First-principles data

DD-PBE0 on HSE06 geometries predicts that lithium on the magnesium site (LiMg) in cubic magnesium oxide (MgO) in Fm-3m, #225 (0 charge state, total spin 1/2, approximate point group C_4v) (remark: HSE06, which gave the structure, may spread the hole too far) has a spin population summed over all Li atoms of 0.00 electrons, a spin population summed over all Mg atoms of -0.02 electrons and a spin population summed over all O atoms of 1.02 electrons.
DFT-HSE06 predicts that the platinum–lithium complex (Pt<sub>Si</sub>–Li<sub>i</sub>) in diamond cubic silicon in Fd-3m, #227 (charge state 0, total spin 1/2, approximate point group C1) (remark: the ground state is unsure) has a spin population summed over all Li atoms of 0.01 electrons, a spin population summed over all Pt atoms of 0.24 electrons and a spin population summed over all Si atoms of 0.75 electrons.